| Formula | Symmetry | Method | Remark | V/N [A^3/atom] |
|---|---|---|---|---|
| Au$_{5}$FBr$_{4}$ | I4/mmm | SevenNet-0 (machine-learned potential) | doubtful: it relaxed to a cell whose proportions differ from the given one's by over 8% | 25.6 |